DFT results

crystal & space group & functional & magnetic moment [μ_B/atom] \\
\hline
Ca$_2$MnCl$_6$ & R$\bar{3}$ & r2SCAN+rVV10 & 0.56 \\